Simulation summary

When ScZr3Sn2 in P-4m2, No. 115 is calculated with GGA-PBEsol, the phonon-limited resistivity at 300 K is 63.1 μΩ cm.